Computed values

thermally activated ALD of Ir on the (111) face of iridium by dosing bis(ethene)(cyclopentadienyl)iridium and then O2, doses: 10 Pa for 2 s then 100 Pa for 10 s, with 5 s purges by a mean-field microkinetic model on optB88-vdW//rev-vdW-DF2 (worse than guessing on published processes) (remark: this model missed its lab check; the model has no sink for the precursor's carbon, so any that stays limits growth; self-limited growth) → net Ir deposition per ALD cycle at 300 °C 1.1 atoms/nm²
thermal atomic layer deposition of IrSi on the silicon-terminated (011) surface of IrSi (lattice constants b < a < c) from Ir(acac)(CO)2 followed by SiH3CH3, doses: 10 Pa for 2 s then 100 Pa for 10 s, with 5 s purges, acac: acetylacetonate by a mean-field microkinetic model on optB88-vdW//rev-vdW-DF2 (worse than guessing on published processes) (remark: this model missed its lab check; growth from the precursor alone may be false; the precursor already loosens a ligand as it lands; the model has no sink for the precursor's carbon, so any that stays limits growth; saturation is unsure, as dense layers rebuild the surface; no growth of IrSi, with solid C favoured; that may be false, as this functional puts deposition too far uphill) → net Ir deposition per ALD cycle at 100 °C 0.00 atoms/nm², net Si deposition per ALD cycle at 100 °C 0.00 atoms/nm², net Ir deposition per ALD cycle at 200 °C 0.070 atoms/nm², net Si deposition per ALD cycle at 200 °C 0.12 atoms/nm²